compound	symmetry	system	functional	result
InAlBi2	P-4m2	+0.8% biaxial strain in the (001) plane	PET-MAD-S 1.6 (machine-learned potential)	energy relative to the unstrained cell 0.804 meV/atom; mean in-plane stress, positive in tension 0.457 GPa
PtNiCu2Al4	Pmmm	-1% biaxial strain in the (001) plane	GGA-PBEsol	volume 13 Å³/atom